| crystal | space group | functional | E_f [eV/atom] |
|---|---|---|---|
| La3YO8 | Cm | r2SCAN+D3(BJ) | -3.19 |
| AlY3As4 | R3m | DFT (PBEsol) | -0.75 |
| Hg3Mg3S4Se2 | P3m1 | vdW-DF3-opt2 | -0.85 |
| Cu5Sr | F-43m | optB88-vdW | -0.01 |